DFT results

LiMgTi4V2N8 (C222) by r²SCAN => energy of formation -1.56 eV per atom